Calculated properties

With DFT (r2SCAN), we obtain for a substitutional Zr impurity at the La site (Zr_La) in La₂InGe₂ in P4/mbm (12.5% Zr substitution) a lattice constant a of 7.691 Å, a lattice constant c of 4.335 Å, a mean distance from the doped site to its 15 nearest neighbours of 3.446 Å and a change in volume per atom of -3.241 %.
Calculations on Ca₂LaCu₄Ga₂ in C2/m with DFT (r2SCAN) yield a lattice constant a of 10.45 Å, a lattice constant b of 4.272 Å and a lattice constant c of 8.245 Å.